(100)-oriented GaNi₄Fe₃ surface (I4/mmm), d_slab = 8.8 Å by r2SCAN meta-GGA => work function 4.62 eV
Zr4ZnGaC2 (P-6m2), (11-20) surface, 8.2 Å film by HSE06 hybrid DFT => work function 2.90 eV
Pd3Ag4 (Immm), (100) surface, 5.6 Å film by HSE06 hybrid DFT (remark: doubtful) => work function 4.60 eV
Sc3Ir2Ga4, (001) film, about 14 Å thick (on the ordered crystal's own axes), with Pb for the outermost Ga by DFT (PBEsol) => work function 3.86 eV
(112̄0)-oriented ordered Ba₀.₅Sr₀.₅Au₂ surface (P6/mmm), d_slab = 9.5 Å by DFT-LDA => work function 3.69 eV
Co2Pt2NiAl (P4mm), (110) surface, 3.8 Å film by HSE06 hybrid DFT => work function 4.80 eV
(110)-oriented ZnCa₄Ba surface (P4/mmm), d_slab = 5.4 Å by r2SCAN meta-GGA => work function 2.61 eV
(112̄0)-oriented ZnRh₂Ba surface (R3̄m), d_slab = 4.4 Å by DFT (PBEsol) => work function 3.84 eV
(101̄0)-oriented Sc₂Se surface (P6₃/mmc), d_slab = 9.2 Å by r2SCAN meta-GGA => work function 2.77 eV
L12 ZrPt3 (Pm-3m), (111) surface, 6.9 Å film by TASK => work function 4.65 eV
(101̄0)-oriented Al₂Ga₄Ag₂Mg₃ surface (P3̄m1), d_slab = 7.6 Å by BEEF-vdW => work function 4.41 eV
SrPd2Si2 (I4/mmm), (100) surface, 8.5 Å film by AM05 => work function 3.38 eV